Simulation summary

We ran hybrid DFT (HSE06) on La on Hf's site next to interstitial H in monoclinic HfO2 (P21/c) (in its lowest form at each charge) (remark: not checked against measurements) and found that its relaxation volume for q = +1, E_F at the VBM is 14.2 Å³ and its relaxation volume for q = +1, E_F at the CBM is 14.2 Å³.
We ran DD-r²SCAN on Si substituting for Zr complexed with N substituting for O in m-ZrO2 (most stable configuration of each charge state) (remark: not checked against measurements) and found that its relaxation volume for q = -1, E_F at the VBM is 5.8 Å³, its relaxation volume for q = -1, E_F at the CBM is 5.5 Å³, its strain derivative of the defect formation energy, dE_f/dε, for biaxial tension in the (001) plane, q = -1, E_F at the VBM is 94 meV/% and its formation energy change per unit tensile strain under [100] uniaxial stress, q = -1, E_F at the valence band maximum is -42 meV/%.
We ran DFT (PBEsol) on Zr in an interstitial position in θ-Al2O3 (at the energy minimum of the migration path) (remark: a rival form or path lies close; not checked against measurements) and found that its relaxation volume for q = +2, E_F at the VBM is 24.4 Å³ and its relaxation volume for q = +2, E_F at the CBM is 38.8 Å³.
When As on Ge's site next to Ga on Ge's site in rutile GeO2 (P42/mnm) (in its lowest form at each charge) is calculated with DFT (r2SCAN) (remark: not checked against measurements), the relaxation volume of the defect with charge 0 is 1.5 Å³, the slope of the defect formation energy versus biaxial strain in the (001) plane (tensile positive) for charge state 0 is -28 meV/% and the dE_f/dε (uniaxial stress ∥ [100], tensile ε > 0, q = 0) is -7 meV/%.
We ran hybrid DFT (HSE06) on Cl substituting for O complexed with Be substituting for Ga in beta-Ga2O3 (No. 12) (most stable configuration of each charge state) (remark: not checked against measurements) and found that its relaxation volume of the defect with charge 0 is 0.9 Å³, its slope of the defect formation energy versus biaxial strain in the (001) plane (tensile positive) for charge state 0 is 81 meV/% and its dE_f/dε (uniaxial stress ∥ [100], tensile ε > 0, q = 0) is 32 meV/%.
We ran DFT (r2SCAN) on Zn substituting for In complexed with Hf substituting for In in bixbyite In2O3 (most stable configuration of each charge state) (remark: not checked against measurements) and found that its relaxation volume of the defect with charge 0 is -5.8 Å³, its lower bound over defect orientations of the formation energy change per unit tensile biaxial strain in the (001) plane, defect charge 0 is 56 meV/%, its max. slope of formation energy vs. (001) biaxial tensile strain across orientational variants of the defect, charge 0 is 73 meV/%, its dE_f/dε for uniaxial stress ∥ [110] (ε > 0 in tension, q = 0, min. over orientations) is 16 meV/% and its dE_f/dε for uniaxial stress ∥ [110] (ε > 0 in tension, q = 0, max. over orientations) is 34 meV/%.
We ran DFT (r2SCAN) on Ag in an interstitial position in BN (No. 216) (at the energy minimum of the migration path) (remark: not checked against measurements) and found that its relaxation volume for q = +1, E_F at the VBM is 22.5 Å³ and its relaxation volume for q = +1, E_F at the CBM is 23.0 Å³.
When Se on a lattice site complexed with In on a lattice site in Si (most stable configuration of each charge state) is calculated with hybrid DFT (HSE06), the relaxation volume for q = +1, E_F at the VBM is 16.0 Å³, the relaxation volume for q = +1, E_F at the CBM is 13.2 Å³, the strain derivative of the defect formation energy, dE_f/dε, for biaxial tension in the (001) plane, q = +1, E_F at the VBM is -123 meV/%, the dE_f/dε for uniaxial stress ∥ [110] (ε > 0 in tension, q = +1, E_F = E_VBM, min. over orientations) is -62 meV/% and the formation energy change per unit tensile strain under [110] uniaxial stress, highest value over orientations, q = +1, E_F at the valence band maximum is -53 meV/%.